Calculated properties

PrVSb3 (Pbcm) by DFT-PBE -> enthalpy of formation -0.55 eV/atom
cubic barium stannate by RPBE (remark: doubtful: it includes the strain energy of another functional's geometry) -> enthalpy of formation -1.94 eV/atom
W3Mo4 (R3m) by DFT (LDA) (remark: doubtful: it includes the strain energy of another functional's geometry) -> enthalpy of formation 0.40 eV/atom
MnNiP2S6 (C2) by DFT (LDA) (remark: doubtful: it includes the strain energy of another functional's geometry) -> enthalpy of formation -0.35 eV/atom